Compound, Symmetry, System, Functional, Ionisation energy [eV]
Li₆S₂Se (101) surface, I4/mmm, 11.9 Å film, GGA-PBEsol, 5.0